Calculated properties

[DD-r2SCAN + one-dimensional multiphonon theory with HSE06 coupling] monoclinic HfO2, Hf-site vacancy (V_Hf), spin-polarized, total moment 1 μB at charge state -1 and 0 μB at charge state -2, not the lowest-energy structure but a metastable one at charge state -2 (remark: one charge is never the lowest (negative U); one vibration describes it poorly; the host also self-traps holes; from an extrapolated curve; near or past the s-wave limit, so it only shows fast capture; such values missed their lab check badly, and real capture can be far faster): hole-capture cross section of the -2 charge state at 300 K, direct multiphonon process = 3.4e-16 cm²